According to r2SCAN with half a core hole, the mean spectrum of 8 random O atoms in amorphous phase of In-Ga-Zn-O with 2:2:1 cation stoichiometry (pristine, quenched model 6, 1 eV broadening, energies calibrated against the measured ZnO peak) (remark: not checked against measurements; a learned potential made the glass) has a peak cross-section of the O K-edge absorption (1st of 2 peaks) of 0.88 Mb and a peak cross-section of the O K-edge absorption (2nd of 2 peaks) of 0.91 Mb.

At the r2SCAN on HSE06 geometries level, a magnesium-on-hafnium substitution in ferroelectric orthorhombic hafnium oxide (charge -1, spin 1/2, about C1 symmetry, nucleus: Hf with 7 O at 2.02 to 2.26 Å, 2.26 Å from the atom with the most spin) (remark: this charge is never the stable one; the electron may be partly the host's own) shows a net spin on the atom (in its Voronoi cell) of -0.012 electrons.

At the PBEsol on rescaled r2SCAN geometries level, a free-standing 0.8 nm thick (11-20) film of Ni2Al3 (space group #164) (4 atomic layers thick, [1-100] transport direction, T = 300 K) (remark: not checked against measurements) shows a ballistic conductance per width (Fermi level shifted by -0.2 eV) of 7.30 G₀/nm, a ballistic conductance per width (Fermi level shifted by -0.1 eV) of 6.79 G₀/nm, a ballistic conductance per width (Fermi level shifted by +0.1 eV) of 7.68 G₀/nm and a ballistic conductance per width (Fermi level shifted by +0.2 eV) of 7.48 G₀/nm.

According to r2SCAN+rVV10, the reaction Se-Se + H2 → Se-H + H-Se of one molecule with one Se-Se bond in a-As2Se3 (at one 2.37 Å bond picked for a low product, with the attacked Se bonded to 1 Se and 1 As, and the leaving Se to 1 Se and 1 As at an angle of 97° to the bond, with the molecule beside it, before it reacts) (remark: a learned potential made the glass) has a Bader charge of the attacked Se of -0.14 e, a Bader charge of the leaving Se of -0.16 e, a Bader charge of the molecule's attacking H of -0.01 e and a Bader charge of the transferred H of -0.02 e.

According to PBEsol ΔSCF on r2SCAN+rVV10 geometries, an N atom (in a molecule with no bond to the surface; bonded to 2 C and Hf; one of 3 alike) of intact adsorbed HfCp(NMe2)3 on α-cristobalite SiO2(101) with 2.4 OSiMe3 and 2.4 OH per nm² (coverage 0.61 per nm²) (remark: not checked against measurements; one of several forms of this termination) has a core-level N 1s binding-energy shift (relative to N bonded to 2 C and Hf in gaseous HfCp(NMe2)3, a mean over 3 such atoms) of -0.80 eV.

At the DFT-r2SCAN level, Ni diffusion in bulk Cu (remark: this method missed its lab check) shows an energy of the substitutional Ni above the most stable state of Ni there of 0.00 eV and an energy of the pair of substitutional Ni and a vacancy on Cu sites above the most stable state of Ni there of 1.14 eV.

According to HSE06//r2SCAN+rVV10, the reaction H2O(g) → O(surface) + H2(g) on Si0.5Ge0.5(100)-(2×1):H surface (one H on each dimer atom) with 6.5 O per nm² then adsorbed (1.23 nm² surface cell) (remark: r2SCAN+rVV10 missed its lab check on metals; a rebuilt layer, which a real surface needn't reach; one random arrangement of the alloy) has a mean reaction energy (from zero up to this coverage) of -1.14 eV.

At the TASK level, H_i near the interface of In0.5Ga0.5As grown pseudomorphically on InP(001) (in In0.5Ga0.5As, 3.1 Å from interface 1, +1 charge state attached to 1 As, -1 charge state attached to 1 Ga) (remark: one site in one model; one charge is only metastable; the same calculation in HSE06 missed its lab check) shows a transition level above valence band of In0.5Ga0.5As (+1/0) of 1.08 eV.

At the r2SCAN ΔSCF on HSE06 geometries level, a Zn atom (bonded to 4 O at 1.92 to 2.26 Å; 2.6 Å from the defect's centre; 0.9 Å into the amorphous In3GaZn2O8 from the interface) at an O vacancy (charge +2; 0.4 Å into the amorphous Al2O3 from the interface) in a stack of amorphous Al2O3 on amorphous In3GaZn2O8 (remark: atoms' shifts narrowly missed their lab check; one small model of the interface; includes a wider rearrangement of the stack) shows a core-level Zn 2p binding-energy shift (relative to the same atom without the defect) of 0.23 eV.

At the harmonic transition-state theory on rev-vdW-DF2 level, the reaction SiCl3OCH3* → SiCl2OCH3* + Cl* on Si-terminated ZrSi2(021) (axes c < a < b) (remark: this method missed its lab check on barriers; an adsorbed state has a lower form, perhaps behind a barrier; the saddle is mainly another motion than the bond's breaking) shows a log10 of the forward rate constant in s⁻¹ (200 °C) of 9.4, a log10 of the forward rate constant in s⁻¹ (300 °C) of 9.8 and a log10 of the forward rate constant in s⁻¹ (400 °C) of 10.0.

At the LC-ωPBE-D3(BJ)/SMD//B3LYP-D4 level, the aqueous cleavage of the Si-C bond of Si(OH)3-CF3 (a cluster model of a low-k film, as made or after a plasma) by F⁻ (3 further explicit waters, etchant at 1 mol/L, associative path) (remark: this method missed its lab check) shows a Gibbs energy barrier at 25 °C (largest rise from the reactants or any minimum reached first) of 79.5 kJ/mol and a log10 of the Eyring rate per bond in s⁻¹ (25 °C, 1 mol/L of etchant) of -1.1.

At the PBEsol on r2SCAN geometries level, vacancy-mediated hafnium diffusion in tungsten (space group #229) (on the W sublattice, in a pair with one W vacancy) (remark: not checked against measurements) shows a migration barrier (in all three dimensions) of 1.79 eV, a top of the highest hop in which the guest moves (above the lowest guest-vacancy pair) of 1.13 eV and a solute-vacancy binding energy (positive if they attract) of 0.07 eV.

According to rev-vdW-DF2, the dissociation step Mo(NH2)(PF3)5(ad) → Mo(PF3)5(ad) + NH2(ad) on β-Mo2N(001) with mixed Mo/N termination (remark: this method puts whole depositions too far uphill) has a reaction energy (each species adsorbed separately) of -1.38 eV.

According to DFT-r2SCAN, Hf on Ge's site next to P on Ge's site in alpha-quartz GeO2 (space group P3121) (charge +1, C1 symmetry, local vibrational mode: the 9th highest of 9, in a phonon gap) (remark: its lab check passed, but had no case like this) has a harmonic wavenumber of 369 cm-1.

According to HSE06 on r2SCAN geometries, an O atom (bonded to 2 Ga and 1 Zn; 2.77 Å from the defect) at an O vacancy holding one H (charge +1; as H on metal; the missing O was bonded to 2 Ga and 1 Zn; nearest metals Ga at 1.7 Å, Zn at 2.0 Å, Ga at 2.5 Å, Ga at 2.8 Å and Ga at 3.2 Å) in amorphous gallium zinc oxide with an atomic Ga:Zn ratio of 5:1 (remark: such values missed their lab check; a learned potential made the glass) has a quadrupole coupling C_Q of ¹⁷O of 5.67 MHz.

At the r2SCAN ΔSCF on r2SCAN+rVV10 geometries level, a surface Si atom (bonded to 2 Si and 4 Ti, and to Si of the adsorbate; 0.1 Å above the adsorbate-free surface's top heavy atom) beside reacted SiMe2Cl2 (split into C2H6ClSi (on Si and Ti) and Cl (on Ti)) on bare, unpassivated (001) surface of the C54 polymorph of TiSi2 (0.64 nm⁻² coverage) (remark: its lab check passed, but had no case like this; the thin slab distorts; the surface is metastable, as it has a lower form; other products may be lower) shows a core-level Si 2p3/2 binding energy (from the Fermi level, calibrated to one measured line) of 99.18 eV, a core-level Si 2p3/2 binding-energy shift (relative to the substrate's own line) of 0.21 eV, an initial-state part of the Si 2p3/2 shift (relative to the substrate's own line) of 0.21 eV and a final-state (screening) part of the Si 2p3/2 shift (relative to the substrate's own line) of 0.00 eV.

At the r2SCAN+rVV10 level, the reaction Si-N + HBr → Si-Br + H-N of one molecule with one Si-N bond in silicon-rich hydrogenated amorphous silicon nitride (SiN:H) with 13% H (modelled as Si52N56H16) (at one 1.75 Å bond picked as typical, with the attacked Si bonded to 1 H and 3 N, and the leaving N to 3 Si at angles of 108° and 133° to the bond) (remark: the glass is a bond-switching model) shows a zero-point correction to the energy of the molecule beside the bond before it reacts (relative to the free gas and the empty glass) of 0.09 eV and a zero-point correction to the reaction energy (from the free gas and the empty glass) of 0.16 eV.

At the harmonic transition-state theory on rev-vdW-DF2 level, the decomposition of surface-bound Rh(CH3C(O)CHC(CH2)O)(acac) to adsorbed rhodium mono(acetylacetonate) and adsorbed CH3C(O)CHC(CH2)O on the rhodium (100) surface (acac: acetylacetonate) (remark: this method missed its lab check on barriers; DFT didn't follow the whole path) shows a log10 of the forward rate constant in s⁻¹ (200 °C) of 0.6, a log10 of the forward rate constant in s⁻¹ (300 °C) of 2.9, a log10 of the forward rate constant in s⁻¹ (400 °C) of 4.5 and a log10 of the backward rate constant in s⁻¹ (300 °C, per site at unit coverages) of 0.5.

According to LAK on r2SCAN geometries, an In atom (bonded to 4 O; 3.89 Å from the defect) at interstitial H (charge -1; as a hydroxyl; nearest metals Zn at 2.4 Å, In at 2.6 Å, Ga at 2.6 Å, In at 2.7 Å and In at 2.9 Å) in amorphous phase of In-Ga-Zn-O with 3:1:1 cation stoichiometry (remark: such values missed their lab check, which had only other elements; a learned potential made the glass; metals trap two of the electrons, and in HSE06 such forms are almost never as stable as charge +1; includes a lasting rearrangement of the glass) has a quadrupole coupling C_Q of ¹¹⁵In of 216 MHz.

At the DFT-r2SCAN level, Si-site B complexed with H in the vicinity of the Si(001)–Si3N4 interface (3.8 Å from interface 1 on the Si side) (remark: one site in one model; not checked against measurements) shows a binding energy (positive if bound) relative to interstitial H 8.5 Å into the Si (Fermi level at the VBM of Si) of 1.30 eV, a binding energy (positive if bound) relative to interstitial H 8.5 Å into the Si (Fermi level at mid-gap of Si) of 1.30 eV and a binding energy (positive if bound) relative to interstitial H 8.5 Å into the Si (Fermi level at the CBM of Si) of 1.02 eV.

At the rev-vdW-DF2//r2SCAN+rVV10 level, the reaction Ni(CO)4 → Ni(CO)3* + CO (neutral ligand's displacement) on OH-terminated α-Al2O3(0001) with a bridging-OH coverage of 15.3 per nm² (1.37 nm² surface cell) (remark: not checked against measurements) shows an adsorption energy before reaction (negative if bound) of -0.37 eV, a reaction energy (from the separated reactants to the separated products) of 0.40 eV, a reaction energy (from the separated reactants to the adsorbed products, before desorption) of 0.35 eV and a desorption energy of the gaseous product of 0.05 eV.

At the r2SCAN+rVV10 level, the reaction Hf* + 4 F* + Si(CH3)3(OCH3)(g) → HfF3(OCH3)(g) + SiF(CH3)3(g) at the added Hf atom (originally bonded to 6 F) on HfF4(100) plus one HfF4 unit (1.52 nm² surface cell) (remark: this method missed its lab check on which materials etch) shows an overall reaction energy per atom removed of 1.93 eV.

According to PBEsol on rescaled r2SCAN geometries, a free-standing 0.83 nm diameter [2-1-10] nanowire of TaSi2 (space group P6222) (18 atoms per repeat, as Ta6Si12) (remark: not checked against measurements; partly reconstructed from the ideal cut) has an excess energy over the bulk crystal (0 K) of 0.991 eV/atom and an excess energy per nominal surface area (0 K) of 2.30 J/m².

At the harmonic transition-state theory on RPBE//rev-vdW-DF2 level, the reaction Ru(dmbd)(CO)3* → Ru(dmbd)(CO)2* + CO* on Ru(10-15) (dmbd: 2,3-dimethylbutadiene) (remark: a bond is so stretched that an adsorbate may be little more than its pieces; an earlier saddle may be higher; it probably has a faster way to split) shows a log10 of the backward rate constant in s⁻¹ (300 °C, per site at unit coverages) of 1.0.